[DFT-HSE06] WZnAl2 (I-4m2), +2% biaxial strain in the (001) plane, other dimensions held: lowest Γ-point phonon frequency excluding acoustic modes (imaginary reported as negative) = 137.5 cm-1
[DFT-r2SCAN] Al2Ir3Mn3Ta3Tl (Imm2, No. 44), -2.25% biaxial strain in the (001) plane: lowest Γ-point phonon frequency excluding acoustic modes (imaginary reported as negative) = 104.0 cm-1
[DFT-r2SCAN] AlBAs2 (R3m), -2% uniaxial strain along [1-100]: lowest Γ-point phonon frequency excluding acoustic modes (imaginary reported as negative) = 94.31 cm-1
[DFT-HSE06] delafossite CuO2Sc (R-3m, No. 166), +1% biaxial strain in the (11-20) plane: lowest Γ-point phonon frequency excluding acoustic modes (imaginary reported as negative) = 139.5 cm-1
[DFT-PBEsol] B2BaRh3 (P6/mmm, No. 191), -2% biaxial strain in the (0001) plane: lowest Γ-point phonon frequency excluding acoustic modes (imaginary reported as negative) = 91.15 cm-1
[DFT-PBEsol] KLiO (Cmce, No. 64): lowest Γ-point phonon frequency excluding acoustic modes (imaginary reported as negative) = -25.91 cm-1
[DFT-PBEsol] Se8SiV4 (F-43m, No. 216): lowest Γ-point phonon frequency excluding acoustic modes (imaginary reported as negative) = 75.88 cm-1
[DFT-r2SCAN] zirconium(IV) silicate (F-43m, No. 216): lowest Γ-point phonon frequency excluding acoustic modes (imaginary reported as negative) = 46.85 cm-1
[DFT-PBEsol] Pb2Cd2S3Te (Cm) (remark: doubtful: this method may have relaxed the cell to another structure than the given one): lowest Γ-point phonon frequency excluding acoustic modes (imaginary reported as negative) = 42.57 cm-1
[DFT-PBEsol] CoMnSe4Zn2 (P-42m, No. 111) (remark: doubtful): lowest Γ-point phonon frequency excluding acoustic modes (imaginary reported as negative) = 57.69 cm-1
[PET-MAD-S 1.6 (machine-learned potential)] AlB4N5 (I-4m2): lowest Γ-point phonon frequency excluding acoustic modes (imaginary reported as negative) = 263.3 cm-1, average lattice thermal conductivity at 300 K = 272.7 W/mK, basal-plane (⊥ c) lattice thermal conductivity at T = 300 K = 336.2 W/mK, κl,avg (300 K, no isotope scattering) = 321.8 W/mK
[DFT-HSE06] Cs2Mg2S4Sr (C2/m, No. 12), +0.8% biaxial strain in the (001) plane: lowest Γ-point phonon frequency excluding acoustic modes (imaginary reported as negative) = 34.88 cm-1